LaPt5 [P6/mmm], -3% biaxial strain in the (0001) plane
functional: SevenNet-l3i5 (machine-learned potential)
total energy per atom referenced to zero strain: 33.18 meV per atom
average in-plane stress (tensile positive): -9.950 GPa

alpha-gallium(III) nitride, +0.75% biaxial strain in the (0001) plane
functional: PBEsol
total energy per atom referenced to zero strain: 1.598 meV per atom
average in-plane stress (tensile positive): 3.126 GPa

zinc-blende ZnS, +1.5% shear strain between [110] and [001]
functional: Stillinger-Weber (force field)
total energy per atom referenced to zero strain: 0.329 meV per atom
tangential stress: 0.360 GPa

P [Cmce], +2.4% biaxial strain in the (010) plane
functional: r2SCAN+D3(BJ)
total energy per atom referenced to zero strain: 10.99 meV per atom
average in-plane stress (tensile positive): 3.786 GPa

ordered Ga0.5Al1.5S3 [R3], -0.8% biaxial strain in the (0001) plane
functional: PBE
total energy per atom referenced to zero strain: 1.575 meV per atom
average in-plane stress (tensile positive): -1.683 GPa

KLaSn2O6 [P4/mmm], +3% uniaxial strain along [001], other dimensions held
functional: SevenNet-l3i5+D3(BJ) (machine-learned potential)
total energy per atom referenced to zero strain: 10.24 meV per atom
uniaxial stress (tension positive): 7.628 GPa

CsRbZrF6 [P-3m1], +1.5% uniaxial strain along [1-100]
functional: MACE-MPA-0 (machine-learned potential)
total energy per atom referenced to zero strain: 0.289 meV per atom
uniaxial stress (tension positive): 0.286 GPa

ZrTiO4 [Cmmm], -0.8% biaxial strain in the (100) plane
functional: rigid-ion Morse (force field)
total energy per atom referenced to zero strain: 2.279 meV per atom
average in-plane stress (tensile positive): -3.969 GPa

TiTaGe4 [F222], -0.5% biaxial strain in the (100) plane
functional: MACE-MPA-0 (machine-learned potential)
total energy per atom referenced to zero strain: 0.934 meV per atom
average in-plane stress (tensile positive): -1.866 GPa

W2MoS6, sheet, +0.5% biaxial strain in its plane
functional: Stillinger-Weber (force field)
total energy per atom referenced to zero strain: 0.652 meV per atom
mean in-plane stress (σxx + σyy)/2 (negative in compression): 0.729 N/m

WGeO4 [Pnna], +1% biaxial strain in the (010) plane
functional: r2SCAN
total energy per atom referenced to zero strain: 1.223 meV per atom
average in-plane stress (tensile positive): 1.774 GPa

ringwoodite (magnesium orthosilicate), -1% biaxial strain in the (001) plane
functional: PET-OMat-S (machine-learned potential)
total energy per atom referenced to zero strain: 2.087 meV per atom
average in-plane stress (tensile positive): -3.531 GPa

ordered In0.25Ga0.25Al0.5As0.5Sb0.5 [Pm], +2.4% biaxial strain in the (001) plane, other dimensions held
functional: SevenNet-l3i5 (machine-learned potential)
total energy per atom referenced to zero strain: 10.69 meV per atom
average in-plane stress (tensile positive): 2.398 GPa

In2Al2N3As [Cm], +2.4% uniaxial strain along [010]
functional: PET-OMAD-S (machine-learned potential)
total energy per atom referenced to zero strain: 2.377 meV per atom
uniaxial stress (tension positive): 2.224 GPa

YSc2InN4 [I-4m2], +2% biaxial strain in the (001) plane, other dimensions held
functional: MACE-MPA-0+D3(BJ) (machine-learned potential)
total energy per atom referenced to zero strain: 13.51 meV per atom
average in-plane stress (tensile positive): 8.312 GPa

vanadium dioxide(B), +1.6% biaxial strain in the (001) plane, other dimensions held
functional: PBE
remark: doubtful
total energy per atom referenced to zero strain: 7.890 meV per atom

Ba2SrTi3O9 [Pmm2], +0.5% uniaxial strain along [100]
functional: PBE
total energy per atom referenced to zero strain: 0.191 meV per atom
uniaxial stress (tension positive): 0.944 GPa

AlB2N2P [Cm], -0.5% biaxial strain in the (001) plane
functional: r2SCAN+D3(BJ)
total energy per atom referenced to zero strain: 0.483 meV per atom
average in-plane stress (tensile positive): -1.136 GPa

ordered W0.25Mo0.75S1.75Te0.25 [P3m1], -1% biaxial strain in the (0001) plane
functional: MACE-MPA-0+D3(BJ) (machine-learned potential)
total energy per atom referenced to zero strain: 3.608 meV per atom
average in-plane stress (tensile positive): -3.227 GPa

Li7TaO6 [R3], +1.5% uniaxial strain along [0001]
functional: PET-MAD-S 1.6 (machine-learned potential)
total energy per atom referenced to zero strain: 0.958 meV per atom
uniaxial stress (tension positive): 2.253 GPa

Ti3Pt3Ge2Si [P3m1], +1% biaxial strain in the (0001) plane, other dimensions held
functional: PBE
total energy per atom referenced to zero strain: 3.950 meV per atom
average in-plane stress (tensile positive): 3.498 GPa

Y3BiO4Se2 [Amm2], +0.5% biaxial strain in the (010) plane
functional: r2SCAN
total energy per atom referenced to zero strain: 0.394 meV per atom
average in-plane stress (tensile positive): 0.866 GPa

MgAg6Cl8 [Fm-3m], -1.6% biaxial strain in the (110) plane
functional: PBEsol
total energy per atom referenced to zero strain: 1.400 meV per atom
average in-plane stress (tensile positive): -0.646 GPa

Co3Cu [I4/mmm], +0.8% biaxial strain in the (110) plane
functional: MEAM (force field)
total energy per atom referenced to zero strain: 1.463 meV per atom
average in-plane stress (tensile positive): 2.548 GPa

ordered In0.8Al0.2As [R3m], +4.5% shear strain between [0001] and [1-100]
functional: PBEsol
total energy per atom referenced to zero strain: 4.109 meV per atom
tangential stress: 1.066 GPa

ordered CoGe0.5Si0.5 [P2_1], +4.5% shear strain between [001] and [010]
functional: PBE
total energy per atom referenced to zero strain: 7.504 meV per atom
tangential stress: 4.550 GPa

MgZn2O3 [Cm], +0.75% biaxial strain in the (001) plane
functional: LDA
total energy per atom referenced to zero strain: 0.554 meV per atom
average in-plane stress (tensile positive): 1.383 GPa

RbYCr2O6 [P4/mmm], -3.6% uniaxial strain along [100], other dimensions held
functional: RPBE
remark: doubtful: it includes the strain energy of another functional's geometry
total energy per atom referenced to zero strain: 25.78 meV per atom

B2 MnZn, -3.6% biaxial strain in the (001) plane
functional: PET-OMat-S (machine-learned potential)
total energy per atom referenced to zero strain: -4.582 meV per atom
average in-plane stress (tensile positive): 2.121 GPa

BC2N [P2221], +1% uniaxial strain along [001]
functional: PBEsol
total energy per atom referenced to zero strain: 1.435 meV per atom
uniaxial stress (tension positive): 8.316 GPa

Co3NiC2 [Pm], -1.2% biaxial strain in the (001) plane
functional: SevenNet-0 (machine-learned potential)
total energy per atom referenced to zero strain: 1.768 meV per atom
average in-plane stress (tensile positive): -2.529 GPa

SnGeSiN4 [Cm], +0.5% biaxial strain in the (001) plane
functional: PET-OMat-S+D3(BJ) (machine-learned potential)
total energy per atom referenced to zero strain: 0.890 meV per atom
average in-plane stress (tensile positive): 2.727 GPa